First-principles data

Ba2Hg2As (R-3m) by r2SCAN meta-GGA -> E<sub>f</sub> -0.91 eV/atom
La<sub>2</sub>CeO<sub>5</sub> (Imm2), NM calculation by r2SCAN meta-GGA -> E<sub>f</sub> -3.67 eV/atom